ωB97M-V without VV10//ωB97X-D3(BJ) gives gaseous GaMe2(SMe) (name: (methanethiolato)dimethylgallium) (remark: not checked against measurements) an isotropic static electronic polarizability of 13.5 Å^3.